compound, symmetry, system, functional, remark, result
PtInSn, F-43m, -, PET-MAD-S 1.6 (machine-learned potential), -, bulk modulus B 85 GPa
TiGaSb, Fdd2, +2.25% shear strain between [001] and [010], LDA, -, average DOS within approximately ±0.2 eV of the Fermi level 0.389 states/eV per atom
MoRuSi, F-43m, -, PET-OMat-S (machine-learned potential), -, isotropic shear modulus μ (Hill approximation) 78.16 GPa; E_VRH 209.3 GPa; elastic modulus C11 292.1 GPa; elastic modulus C12 178.4 GPa; elastic modulus C44 96.70 GPa; νH 0.339
ordered AuGa0.25Al1.75, R3m, -, PBE, doubtful: it includes the strain energy of another functional's geometry, formation energy per atom -0.40 eV/atom
PbMgZr2O6, R3m, -, PBEsol, -, theoretical E_gap 2.70 eV
PbSnSTe, P2/m, -, mBJ, doubtful: so small a gap may close between the k-points, theoretical E_gap 0.05 eV
LaYLu2O6, P4/mmm, -, PBE, -, direction-averaged hole mass mh (harmonic mean) 0.818 m₀
Nb6As5P, C2, +1% biaxial strain in the (001) plane, PBE, -, average volume per atom 17.7 Å^3/atom
CuAlC2O6, R-3, -, r2SCAN, -, me* 1.18 m₀
Nb3WO8, P2/m, -2% uniaxial strain along [010], PBE, doubtful, total energy per atom referenced to zero strain 3.904 meV/atom
SnSi2GeO8, P2, -, PBEsol, -, direction-averaged hole mass mh (harmonic mean) 1.785 m₀
TiHfCO, R3m, -, PBEsol, without LO-TO splitting, highest Γ-point phonon frequency 676 cm^-1
rhombohedral Ba2BiSbO6, -, -1.6% biaxial strain in the (10-10) plane, HSE06@PBE, -, theoretical min. direct gap 4.108 eV
ZrTa2Nb2N5, R-3m, -, vdW-DF-cx, -, average DOS within approximately ±0.2 eV of the Fermi level 0.424 states/eV per atom
Mo3Si5C8, P3m1, +1.5% biaxial strain in the (0001) plane, PET-MAD-S 1.6 (machine-learned potential), -, average volume per atom 11.5 Å^3/atom
Ga2AlAsSb2, Imm2, -, PET-MAD-S 1.6 (machine-learned potential), -, bulk modulus B 55 GPa